With HSE, we obtain for molybdenum at an interstitial site in 4H-SiC (P6_3mc) (net spin moment: 1 μB for charge +1, 0 μB for charge 0) a mass-weighted displacement ΔQ between the charge states (+1/0) of 1.10 amu^½ Å and a largest displacement of an atom between the charge states (+1/0) of 0.08 Å. Calculations on a complex of a substitutional boron atom and a substitutional indium atom in diamond cubic Si (Fd-3m) (net spin moment: 1 μB for charge -1, 0 μB for charge -2) with r²SCAN (remark: the pair isn't bound at some charges) yield a mass-weighted displacement ΔQ between the charge states (-1/-2) of 1.20 amu^½ Å and a largest displacement of an atom between the charge states (-1/-2) of 0.07 Å. With r²SCAN, we obtain for a substitutional strontium impurity at the hafnium site in monoclinic HfO2 (net magnetization 1 μB (q = +1), 0 μB (q = 0), metastable geometry for q = 0) a mass-weighted displacement ΔQ between the charge states (+1/0) of 2.75 amu^½ Å and a largest displacement of an atom between the charge states (+1/0) of 0.30 Å. Calculations on hydrogen at an interstitial site in α-quartz SiO2 (P3_221) (net spin moment: 0 μB for charge +1, 1 μB for charge 0) with HSE (remark: one charge is never the lowest (negative U)) yield a mass-weighted displacement ΔQ between the charge states (+1/0) of 4.31 amu^½ Å and a largest displacement of an atom between the charge states (+1/0) of 1.53 Å. Calculations on a substitutional phosphorus impurity at the silicon site in HfSiO4 (I4_1/amd) (net spin moment: 1 μB for charge -4, 0 μB for charge -5) with DD-r2SCAN (remark: it has rearranged away from the named sites; one charge is never the lowest (negative U); an unsure charge correction) yield a mass-weighted displacement ΔQ between the charge states (-4/-5) of 6.19 amu^½ Å and a largest displacement of an atom between the charge states (-4/-5) of 0.71 Å. With HSE, we obtain for an aluminum vacancy in sapphire (Al2O3) (net magnetization 2 μB (q = +1), 3 μB (q = 0), metastable geometry for q = +1) (remark: may be a broken-symmetry spin state; the spin is unsure) a mass-weighted displacement ΔQ between the charge states (+1/0) of 1.54 amu^½ Å and a largest displacement of an atom between the charge states (+1/0) of 0.15 Å. With DD-r2SCAN, we obtain for a substitutional gold impurity at the indium site in zincblende InP (F-43m) (net spin moment: 2 μB for charge 0, 1 μB for charge -1) (remark: the spin is unsure) a mass-weighted displacement ΔQ between the charge states (0/-1) of 2.91 amu^½ Å and a largest displacement of an atom between the charge states (0/-1) of 0.12 Å. Calculations on F on C's site in C (Fd-3m) (net spin 2 μB at charge -1 and 1 μB at charge -2) with HSE yield a mass-weighted displacement ΔQ between the charge states (-1/-2) of 0.54 amu^½ Å and a largest displacement of an atom between the charge states (-1/-2) of 0.11 Å. Calculations on V_O near the a-SiO2/a-InGaZnO4 interface, model 2 (site with 2 In and 1 Zn neighbors in amorphous InGaZnO4, 1.3 Å away from interface 2) with HSE (remark: one site in one model; one charge is only metastable; the glass itself may hold the carrier; a lower structure may be missing; this method missed its lab check; includes rebonding) yield a mass-weighted displacement ΔQ between the charge states (+2/0) of 21.1 amu^½ Å. With r²SCAN, we obtain for rhodium at an interstitial site in beta-Si3N4 (net spin moment: 1 μB for charge +2, 2 μB for charge +1) a mass-weighted displacement ΔQ between the charge states (+2/+1) of 1.47 amu^½ Å and a largest displacement of an atom between the charge states (+2/+1) of 0.16 Å. Calculations on Sn on In's site next to a vacancy of O in InGaZnO4 (P2/m) (with its cations ordered, on the In site with 6 O neighbours at a mean 2.19 Å and the O site with 3 In + 1 Zn neighbours at a mean 2.12 Å, net spin 1 μB at charge +2 and 0 μB at charge +1) with HISS (remark: one charge is never the lowest (negative U); the pair isn't bound at some charges) yield a mass-weighted displacement ΔQ between the charge states (+2/+1) of 3.64 amu^½ Å and a largest displacement of an atom between the charge states (+2/+1) of 0.23 Å. Calculations on nickel at an interstitial site in zincblende GaAs (net magnetization 1 μB (q = +1), 0 μB (q = 0), metastable geometry for q = 0) with HSE yield a mass-weighted displacement ΔQ between the charge states (+1/0) of 10.82 amu^½ Å and a largest displacement of an atom between the charge states (+1/0) of 1.36 Å.